Calculated properties

According to MACE-MPA-0 (machine-learned potential), Mn3Al3SiGe2 (Aem2) has a bulk modulus of 123 GPa.